r2SCAN predicts that FeZnMn4O8 (F-43m) has a largest local spin magnetic moment μ_spin of 3.960 μ_B.
LDA gives NiGa2S4 (C2/m, #12) (+1% [010] uniaxial strain) a largest local spin magnetic moment μ_spin of 0.832 μ_B.
PBE+U gives K3Ni2O4 (Cmcm) a largest local spin magnetic moment μ_spin of 1.040 μ_B.
HSE06 predicts that Cd3MnAs2I2 (P3m1) has a largest local spin magnetic moment μ_spin of 4.459 μ_B.
r2SCAN gives Li2NiZrO4 (C2/m) (-2.4% uniaxial strain along [010]) a largest local spin magnetic moment μ_spin of 1.605 μ_B.
PBE predicts that TaVO4 (Cmmm) (remark: doubtful) has a largest local spin magnetic moment μ_spin of 1.446 μ_B.
TASK predicts that Fe2Ge3 (P-4c2, #116) (lattice parameters set to Ru2Ge3 values) has a largest local spin magnetic moment μ_spin of 2.767 μ_B.
PBE predicts that CdMnS2 (P3m1, #156) (lattice parameters set to CdMnSe2 values) has a largest local spin magnetic moment μ_spin of 4.410 μ_B.
LDA predicts that La2FeAlO6 (P4/mmm, #123) (remark: doubtful) has a largest local spin magnetic moment μ_spin of 1.946 μ_B.
r2SCAN predicts that BaV2O5 (C2, #5) has a largest local spin magnetic moment μ_spin of 0.960 μ_B.
PBE0 gives GdPtSb (F-43m, #216) a largest local spin magnetic moment μ_spin of 6.895 μ_B.
r2SCAN predicts that Bi4NiGa7O18 (P2, #3) has a largest local spin magnetic moment μ_spin of 0.930 μ_B.